According to r2SCAN+rVV10, an F atom (bonded to Si of the surface; one of 3 alike) of reacted octafluorocyclobutane (split into C4F5 (on N and Si) and 3 × F (on Si)) on bare (0001) β-Si$_3$N$_4$ (coverage 0.67 per nm²) (remark: the surface is metastable, as it has a lower form; other products may be lower) has an adsorbate–surface F–Si bond length of 1.58 Å and a height h above the top non-H atom of the adsorbate-free slab of 1.1 Å.